Computed values

According to r2SCAN, hydrogen interstitial in low-density a-InGaZnO4 with a density of 5.24 g cm⁻³ (N = 168 atoms, sample 7) (remark: a learned potential made the glass; the activation energy is too high, to judge by measurements) has a long-range migration barrier from the deepest site (charge +1) of 1.29 eV.